Calculated properties

| Compound | Symmetry | System | Theory | Remark | Result | experiment |
|---|---|---|---|---|---|---|
| cubic intermetallic BaSmPt₄ | F4̄3m | - | PBEsol | - | total magnetic moment per atom 0.97 μ_B/atom | - |
| MoTi2NbN4 | R3m | - | SevenNet-0 (machine-learned potential) | without LO-TO splitting | maximum zone-center phonon frequency (no LO-TO splitting) 641 cm^-1 | - |
| In2Ga3As5 | Cm | - | HSE12s | - | calculated smallest direct gap 0.931 eV | Ga0.6In0.4As (alloy, F-43m): band gap = 0.9 eV (polycrystal, direct, n-type, extrapolated to 0 K, optical absorption) |
| Ba3SrMg4 | P4/mmm | +3% uniaxial strain along [001], other dimensions held | r2SCAN-L | - | calculated band gap 0.00 eV | - |
| monoclinic manganese tin selenide (MnSnSe₄) | P2/m | spins parallel | HISS | - | calculated band gap 0.00 eV | - |
| tetragonal niobium molybdenum tungsten selenide (Nb₂MoWSe₁₀) | P4̄m2 | - | PBEsol | - | E_form -0.14 eV per atom | - |
| Sn3GeO8 | Pmmm | +1% biaxial strain in the (010) plane | mBJ | - | calculated band gap 2.29 eV | - |
| hexagonal intermetallic LaFe₂Ga | P6₃/mmc | - | HSE06 | - | elastic constant C13 31.16 GPa; elastic constant C33 97.36 GPa; elastic constant C44 29.56 GPa; maximum atom-resolved spin moment 2.943 μB; VRH Poisson's ratio 0.244; longitudinal acoustic velocity (polycrystalline average) 4.393 km s⁻¹ | - |